Computed values

Crystal; Space group; Case; Theory; Calculated energy gap [eV]; lab value
Pb5SnS5Te; P3m1; -1.5% biaxial strain in the (0001) plane; rev-vdW-DF2; 0.00; -
ordered MgS0.5Te0.5; Fdd2, #43; -; WC; 2.36; -
Ni4ZrHf2As4; I-42m, #121; using the Hf2ZrNi4Sb4 cell parameters; HISS; 0.86; -
In3P2Sb; P31m, #157; -; HSE06; 0.43; -
Ge3Si4; C2/m, #12; using the Pt3Si4 cell parameters; vdW-DF-cx; 0.00; -
TaPt6Sn; P4/mmm; -; HSE06; 0.00; -
Sn3RuY3Ge2; P-62m, #189; uniaxial strain ∥ [1-100]: +0.75%; HSE06; 0.00; -
Al3Se2S; P3m1; at 3 GPa; HSE06+D3(BJ); 1.52; -
Ni3CoMgO8; R-3m, #166; -1.5% biaxial strain parallel to (11-20); HSE06; 0.00; -
KMgPO4 (potassium magnesium phosphate); P21/c, #14; -; HSE06; 6.48; -
C4H4Br2HgN2; C2/c; -; MS-PBEl; 2.23; -
Bi2NiRuTi2; I-42d, #122; +1.6% biaxial strain parallel to (001); HSE06; 0.59; -
CHCl3 (chloroform); P63, #173; at p = 3 GPa; optPBE-vdW; 4.77; -
UNaS4; R-3m, #166; -; HSE06; 0.00; -
CuAu-type copper indium sulfide; -; +1.6% biaxial strain parallel to (001); evGW0@r²SCAN; 0.46; unstrained CuInS2 (chalcopyrite): band gap 1.5 eV (direct, rounded value)
Sn2BiScCa2O9; Cmmm, #65; -; HSE06; 3.40; -